First-principles data

r2SCAN predicts that ZnSc<sub>2</sub>O<sub>4</sub> spinel has a density of 4.38 g/cm³, an energy above competing phases of 41 meV/atom and a cohesive energy of 6.17 eV/atom. r²SCAN+rVV10 gives Cs2PbCl6 in Fm-3m a density of 4.09 g/cm³, an energy above competing phases of -67 meV/atom and a cohesive energy of 3.08 eV/atom. r2SCAN predicts that AcPdSi in I4<sub>1</sub>md has a formation energy of -0.94 eV/atom. r2SCAN gives InSn2TaO8 in C2/c a formation energy of -2.21 eV/atom.